Simulation summary

Compound, System, Method, Remark, "Forward barrier on the proposed reaction coordinate, measured from the reactants adsorbed apart from each other [eV]"
the reaction Ni(CH2CHCH2)(Cp)* + H* → Ni(Cp)* + CH3CHCH2* on Al-terminated NiAl(100), -, optB88-vdW//rev-vdW-DF2, the same calculation in rev-vdW-DF2 missed its lab check; no saddle was found on the path, 0.93
step RuCl4* + B* → RuCl3* + BCl* on Ru(0001) with a preadsorbed B coverage of 23.6 nm⁻², simulation cell of 1.02 nm² in the surface plane, optB88-vdW//rev-vdW-DF2, "the same calculation in rev-vdW-DF2 missed its lab check on clean surfaces' barriers; the surface itself rearranges; a bond is so stretched that an adsorbate may be little more than its pieces; an adsorbed state may be short-lived; the layer has a lower arrangement that the search missed; the barrier may be far too high, as the path may not begin at the reactant's lowest pose; the search may have missed a lower arrangement of the layer; the barrier may be far too high, as the top wasn't joined to the reactant; the barrier may be too low, as DFT didn't follow the whole path; no saddle, as the path falls straight to the products", 0.64
the reaction RhCl(PF3)2* + Al* → Rh(PF3)2* + AlCl* on Rh(111) precovered with 11.4 Al per nm², 1.57 nm² cell, rev-vdW-DF2, "this method missed its lab check on clean surfaces' barriers; the surface itself rearranges; the layer rearranges into a lower form than its reference; an adsorbed state may be short-lived; it may split as it lands; the layer has a lower arrangement that the search missed; the layer rearranges into a higher form than its reference, and a lower one may exist; the search may have missed a lower arrangement of the layer; no saddle, as the path falls straight to the products", 0.17